orthorhombic FeMnB2 (Amm2), ε_biax = +3% in the (001) plane
functional: HISS
calculated band-gap energy: 0.00 eV